DFT results

1. Al1 Ga2 P1 S3 (space group #8): r2SCAN meta-GGA average S-site bond length (first coordination sphere) 2.293 Å
2. C4H20B4Br2N2O6 (space group #2), at 3 gigapascals: rev-vdW-DF2 (remark: doubtful) effective mass of electrons 7.47 m_0
3. Hg1 Pb1 S3 Se1 Sn2 (space group #8): PET-OMat-S (machine-learned potential) atomic volume 25.8 Å³ per atom
4. Cd1 S1 Sb1 Sc1 (space group #160): WC calculated energy gap 0.26 eV
5. Cs2TlGaCl6 (space group P4/mmm), on the lattice of Cs2TlInCl6: r2SCAN meta-GGA average nearest-neighbor distance 2.834 Å, mean Ga-site bond distance (CN = 6) 2.598 Å
6. Ba1 Ga2 Se4 (space group #66): HSE06 hybrid DFT calculated smallest direct gap 2.993 eV
7. Fe3 Ir13 (space group #38): TM near-Fermi-level density of states (DOS, window half-width ≈ 0.4 eV) 1.021 states/eV per atom, degree of spin polarisation around E_F 1.16 %, highest spin magnetic moment among all atomic sites 2.800 Bohr magnetons
8. Ba2 Bi1 O6 Sc1 (space group #225): HSE06 hybrid DFT calculated energy gap 3.42 eV
9. CH3SiNO (space group #62): PBEsol+D3(BJ) atomic volume 11.0 Å³ per atom
10. Co1 O6 Pd1 Sr1 (space group #149), in the unit cell of SrRhPdO6: N12 net spin moment 0.33 Bohr magnetons per atom
11. C28H26Si2 (space group #2): r²SCAN+D3(BJ) (remark: doubtful) reciprocal of the direction-averaged inverse hole effective mass 3.251 m_0
12. Br1 Cd1 Cl1 F1 K1 (space group #1): AM05 effective mass of electrons 0.47 m_0
13. C5FeSe5 (space group C2/c), +2% biaxial strain in the (100) plane: HSE06 hybrid DFT effective mass of electrons 2.46 m_0
14. Cs4Mg2Cd2Sb3As (space group Fmm2), at 1.5 GPa: HSE06 hybrid DFT calculated smallest direct gap 0.946 eV
15. cubic strontium chloride: PET-OMAD-S+D3(BJ) (machine-learned potential) E_f -2.69 eV per atom [measured: formation enthalpy = -828.9 kJ/mol (cubic, 298 K)]
16. Ni3 Se4 V1 (space group #111), ε_biax = +2% in the (001) plane: MS0 near-Fermi-level density of states (DOS, window half-width ≈ 0.2 eV) 1.012 states/eV per atom